First-principles data

formula	space group	system	experiment	functional	result
CaO$_{5}$PbZr	P$\bar{1}$	+2.4% uniaxial strain along [100]	-	HSE	computed E$_{g}$^dir 3.058 eV
Al$_{4}$In$_{3}$P$_{7}$	R3m	on the lattice of In3Al4As7	-	HSE	computed E$_{g}$^dir 1.848 eV
CsHgO$_{2}$Rb	I4mm	-	-	HSE	computed E$_{g}$^dir 3.548 eV
Al$_{2}$AsP	R$\bar{3}$m	on the lattice of Ga2PAs	-	N12-SX	computed E$_{g}$^dir 1.310 eV
rutile SnO2	P42/mnm	-1.5% uniaxial strain along [110]	SnO2 (P42/mnm): band gap = 3.5 eV (n-type electrode)	HSE	computed E$_{g}$^dir 2.887 eV
As$_{2}$SSe$_{2}$	R$\bar{3}$m	-3% biaxial strain in the (0001) plane	-	HSE06+D3(BJ)	computed E$_{g}$^dir 0.863 eV; ΔE vs. the undeformed cell 19.79 meV per atom; mean biaxial stress (tension positive) -5.274 GPa
Al$_{2}$InNP$_{2}$	I$\bar{4}$m2	-	-	DFT-LDA	computed E$_{g}$^dir 0.335 eV
Pt$_{3}$Rb$_{2}$Te$_{4}$	Fmmm	on the lattice of Cs2Pt3Te4	-	HSE	computed E$_{g}$^dir 1.802 eV
C$_{5}$N$_{4}$	R3c	at 1 GPa	-	rVV10	computed E$_{g}$^dir 5.455 eV
brownmillerite Sr2In2O5	Ima2	-0.8% uniaxial strain along [100]	-	DSH	computed E$_{g}$^dir 3.629 eV
Cu$_{3}$KSe$_{2}$	P$\bar{3}$m1	-	-	HSE	computed E$_{g}$^dir 2.722 eV
AsPSr$_{2}$Zn	Cmc2$_{1}$	-	-	r2SCAN+D4	computed E$_{g}$^dir 0.934 eV